Within PBEsol, AgTaO3 (space group Pm-3m) (on the lattice of KTaO3) is found to have a mean distance to the nearest neighbour of 2.160 Å and a mean distance from the Ag site to its 12 nearest neighbours of 2.821 Å. Within PBEsol, Mo2NiPt (space group Pmm2, orthorhombic) (under 4 GPa pressure) is found to have a volume of 13.7 Å³/atom. Within rSCAN, hcp Cd (remark: doubtful) is found to have a density of states within about 0.2 eV of the Fermi level of 0.267 states/eV per atom and a mean Fermi velocity of 12.38 10⁵ m/s. RuSeTeTi6 (space group P-6, hexagonal) (constrained to the Zr6RuTeSe lattice) was studied in HSE06, where its density of states within about 0.2 eV of the Fermi level equals 0.778 states/eV per atom. Within HSE06, CuGeInS4 (space group I-4, tetragonal) is found to have an energy of formation of -0.52 eV/atom. Within PBEsol, Al5Zn (space group Pmma, orthorhombic) is found to have a volume of 16.0 Å³/atom. Within HSE06+D3(BJ), Nb2Se8TaW (space group Pmm2, orthorhombic) is found to have a volume of 20.1 Å³/atom. Within SevenNet-l3i5+D3(BJ) (machine-learned potential), CaO3Sb (space group R-3, rhombohedral) is found to have an energy of formation of -2.13 eV/atom. BaPdSe3 (space group P6_3/mmc, hexagonal) was studied in r²SCAN, where its density equals 6.081 g/cm³, its mean distance to the nearest neighbour equals 2.717 Å, its lattice constant a equals 6.926 Å, its lattice constant c equals 6.319 Å and its mean distance from the Se site to its 2 nearest neighbours equals 2.531 Å. Within r²SCAN, NaUSe4 (space group R-3m) (remark: doubtful: the cell is unstable against strain in DFT) is found to have an elastic constant C11 of 48.39 GPa, an elastic constant C12 of 52.00 GPa, an elastic constant C13 of 24.21 GPa, an elastic constant C33 of 31.38 GPa and an elastic constant C44 of -14.22 GPa. Within r²SCAN, NiAl2S4 (space group C2/m) (on the lattice of NiCr2S4) is found to have a density of states within about 0.2 eV of the Fermi level of 0.415 states/eV per atom. GeIrNb (space group P-42m, tetragonal) was studied in r²SCAN, where its density equals 10.83 g/cm³, its mean distance to the nearest neighbour equals 2.599 Å, its lattice constant a equals 6.121 Å, its lattice constant c equals 5.859 Å and its mean distance from the Nb site to its first shell of neighbours equals 2.715 Å. Within PET-OMat-S (machine-learned potential), RuTa2W2 (space group I4/mmm, tetragonal) is found to have a shear modulus (Hill average) of 103.1 GPa, a Young's modulus (Hill average) of 272.6 GPa, an elastic constant C11 of 395.9 GPa, an elastic constant C12 of 195.2 GPa, an elastic constant C13 of 175.3 GPa and an elastic constant C33 of 407.5 GPa. Within r²SCAN, Ca3Ga (space group P4/mmm, tetragonal) is found to have a lowest optical phonon at the zone centre (negative if imaginary) of 84.87 cm⁻¹. Within MACE-MPA-0 (machine-learned potential), O8Si3Te (space group C2, monoclinic) is found to have a lowest optical phonon at the zone centre (negative if imaginary) of 86.43 cm⁻¹. As3In8P4Sb (space group P3m1, trigonal) was studied in LDA, where its calculated band gap equals 0.00 eV. Within PBEsol, Fe2Ge2Yb (space group I4/mmm, tetragonal) (opposite spins on successive (001) layers) is found to have a net moment of 0.00 μB/atom. Al6NbW (space group C2/m, monoclinic) was studied in vdW-DF-C09, where its density of states within about 0.2 eV of the Fermi level equals 0.429 states/eV per atom. Within PET-OMat-S (machine-learned potential), Nb6Zn7 (space group R-3m) is found to have a volume of 15.9 Å³/atom. Within r²SCAN, infinite-layer SrCuO2 (space group P4/mmm) (+0.75% uniaxial strain along [001]) is found to have a density of states within about 0.2 eV of the Fermi level of 0.173 states/eV per atom, a mean Fermi velocity of 6.934 10⁵ m/s, an energy relative to the unstrained cell of 0.379 meV/atom and a uniaxial stress, positive in tension of 1.242 GPa. CuNbS3 (space group C2/m, monoclinic) was studied in HSE06, where its calculated band gap equals 0.71 eV. Ta5Mn (space group Cmmm) (-3% biaxial strain in the (001) plane) was studied in PBEsol, where its volume equals 16.0 Å³/atom. AlNi2PtSc4 (space group R-3m, rhombohedral) was studied in PBEsol, where its energy of formation equals -0.67 eV/atom. Within PBEsol+DMFT, Cr4Fe3Ni (space group P-4m2, tetragonal) is found to have a calculated band gap of 0.00 eV.